formula  symmetry  case  method  result  lab value
GaSb  -  -  HSE06 hybrid DFT  calculated minimum vertical gap between the valence and conduction bands 0.74 eV; crystallographic density Dx 5.49 g/cm³; formation energy with respect to competing phases -251 meV/atom  band gap 0.75 eV (zincblende, 300 K), density 5.614 g/cm³ (zincblende)
cubic Be4N2S  No. 227  -  r2SCAN meta-GGA  ΔHf -1.15 eV/atom  -
cubic MgNi2Sb  No. 225  compare: mixture  BEEF-vdW against the same mixture  E(compound) − E(competing-phase mixture) in BEEF-vdW 59 meV/atom  -
FeB-type LaSi  No. 62  -  r2SCAN+rVV10  crystallographic density Dx 5.41 g/cm³; E_coh per atom 5.34 eV/atom  density 5.386 g/cm³ (orthorhombic, X-ray density)
cubic PdCuZn2  No. 225  -  r2SCAN meta-GGA  spectral width of the hyperbolic region 0.00 eV; C* 32; color coordinate L* 93; a* 0.00; CIELAB b* 32; minimum plasma energy over polarizations 9.17 eV  -
monoclinic Rb2BaCeO4  No. 12  -  r2SCAN meta-GGA  crystallographic density Dx 5.33 g/cm³; formation energy with respect to competing phases -13 meV/atom; E_coh per atom 4.98 eV/atom  -
triclinic CsSb(CO3)F2  No. 1  -  PBE0  calculated energy band gap 6.28 eV  -
KH2PO4  I4cm  -  r2SCAN+rVV10  ΔHf -1.96 eV/atom  KH2PO4 (I-42d): formation enthalpy -1568 kJ/mol (298 K)
K2TaSbO6  P23  -  HSE06 hybrid DFT  calculated energy band gap 4.94 eV  -
hexagonal Os2B  No. 194  -  DFT-LDA  1/α at 30.4 nm (TDDFT) 22.0 nm; 1/α at 58.4 nm (TDDFT) 4.1 nm; TD-DFT reflectivity R at λ = 30.4 nm 1.56 %; TD-DFT reflectivity R at λ = 58.4 nm 41.6 %  -
orthorhombic Y2GeSi2  No. 71  -  r2SCAN meta-GGA  magnetization M 0.00 μB per atom  -
rhombohedral Ge3Ir2Te3  No. 148  -  r2SCAN+rVV10, averaged at 300 K  ⟨mh*⟩ 0.12 m_e  -
rhombohedral CaLaH5  No. 166  -  r2SCAN meta-GGA  maximum zone-center phonon frequency without the nonanalytic correction 1149 cm^-1; frequency ω of the phonon with the highest infrared intensity 608 cm^-1; fraction of the total IR intensity in the strongest line 45 %; band strength A of the most intense infrared absorption 8547 km/mol per formula unit; total IR intensity per unit volume 222.12 km/mol per Å³  -
tetragonal TiTcRuSb  No. 129  element: Sb  PBEsol, harmonic  lowest non-acoustic phonon frequency at Γ using the PBEsol functional (negative values denote imaginary modes) 123 cm^-1; highest Γ-point phonon frequency without LO-TO splitting (PBEsol) 300 cm^-1; minimum phonon wavenumber over wave vectors that double the unit cell (DFT-PBEsol, negative when imaginary) 84 cm^-1; most negative phonon frequency (PBEsol, 0 if no imaginary modes) 0 cm^-1; ω_max (PBEsol phonons) 327 cm^-1; average phonon frequency (PBEsol) 192 cm^-1  -
monoclinic Cs2RbSbO3  No. 4  -  r2SCAN meta-GGA  crystallographic density Dx 4.73 g/cm³; formation energy with respect to competing phases 2 meV/atom; E_coh per atom 3.53 eV/atom  -
monoclinic TlUVO6  No. 14  -  r2SCAN meta-GGA  crystallographic density Dx 6.39 g/cm³; formation energy with respect to competing phases -10 meV/atom; E_coh per atom 5.87 eV/atom  -